formula	method	remark	work of separation, W_sep [J/m2]
Σ43 (335)[1-10] symmetric tilt grain boundary in bcc Mo	PBEsol	not checked against measurements	5.13